Calculated properties

monoclinic C<sub>2</sub>N<sub>4</sub>O<sub>4</sub>S<sub>3</sub> (space group C2/c) by r2SCAN+D3(BJ)-ATM -> electron effective mass 3.08 m_e
IPbSbSe2 (space group C2/m, #12), at a pressure of 1.5 GPa by r2SCAN -> electron effective mass 0.28 m_e
greenockite (cadmium(II) sulfide), (10-10) in-plane biaxial strain of -1% by PBEsol -> electron effective mass 0.12 m_e [experiment: unstrained CdS (wurtzite, P63mc): electron mass 0.21 m_e (300 K)]
monoclinic MnCa<sub>2</sub>S<sub>3</sub> (space group C2/m), pressure: 4 GPa by PBEsol -> electron effective mass 0.58 m_e
rhombohedral COTe (space group R3m), ε_[11-20] = +2%, uniaxial by HSE06+D3 (remark: doubtful) -> electron effective mass 1.16 m_e
triclinic TeSe<sub>3</sub>O (space group P1), ε_[010] = +4.5%, uniaxial by mTASK (remark: doubtful) -> electron effective mass 0.65 m_e
cubic neon (space group Im-3m), (001) in-plane biaxial strain of +3% by r2SCAN+D3(BJ) -> electron effective mass 0.76 m_e [experiment: unstrained Ne (solid, Fm-3m): electron mass 0.5 m_e (from Wannier series of CH3I impurity, impurity exciton spectra)]
monoclinic TlSbF<sub>4</sub> (space group C2) by mTASK -> electron effective mass 1.03 m_e